First-principles data

Cl at the fcc Cu Σ13 (320)[001] symmetric tilt boundary, Cu substitutional site, 0.7 Å off the boundary plane, 1 solute/0.69 nm²; r2SCAN (remark: this method missed its lab check); impurity segregation energy with respect to the substitutional position in bulk Cu (negative = attractive) -0.71 eV